Calculated properties

At the LDA level, the (212) surface of Pt2PdY in P4/mmm, No. 123 shows a surface energy of 2.10 J/m2.

According to r2SCAN, CuIr4MnBa4 in P2/m, No. 10 has a shear modulus of 14 GPa and a Young's modulus of 37 GPa.

According to r²SCAN+rVV10, Cs2MgHfS4 in Fddd has a formation energy of -1.66 eV/atom.

According to r2SCAN, the (001) surface of PbBaO2 in C2/c, No. 15 has a surface energy of 0.26 J/m2.

At the r2SCAN level, a neutral N vacancy in NaMgAlB26C6N20 in P312 (N-rich) shows a formation energy of 7.44 eV.

At the r2SCAN level, CrB2O6 in Pnma, No. 62 shows a formation energy of -2.12 eV/atom.

According to r²SCAN+rVV10, the (10-1) surface of PaSr2N3 in C2/m, No. 12 has a surface energy of 0.90 J/m2.

According to r2SCAN, the (100) surface of Sc3Zr2Ni5Sn5 in Imm2 (no spin) has a work function of 3.91 eV.

According to r²SCAN+rVV10, CdMg2TeSe2 in Pmn2_1, No. 31 has a magnetic moment of 0.00 μB/atom.

According to r2SCAN, PdSc15O40Se8 in P1, No. 1 (remark: the magnetic order is undecided) has a magnetic moment of 0.02 μB/atom.

According to r²SCAN+rVV10, K5H(CN2)2 in P4/ncc has a formation energy of -0.58 eV/atom.

At the r2SCAN level, the (112) surface of Al2TaSi in I4/mmm, No. 139 shows a work function of 4.39 eV.